Calculated properties

DFT-PBEsol run on Mg2SnY3 [P-3m1, No. 164] finished: lowest optical phonon at the zone centre (negative if imaginary) = 76.65 cm⁻¹
DFT-PBEsol run on Al3InP4 [Amm2, No. 38], +2% biaxial strain in the (100) plane finished: lowest optical phonon at the zone centre (negative if imaginary) = 69.94 cm⁻¹
hybrid DFT (HSE06) run on CoGa5U [P4/mmm, No. 123], +3% uniaxial strain along [001] finished: lowest optical phonon at the zone centre (negative if imaginary) = 108.4 cm⁻¹
hybrid DFT (HSE06) run on Ni2AgCuIn2 [P-6m2] finished: lowest optical phonon at the zone centre (negative if imaginary) = -66.79 cm⁻¹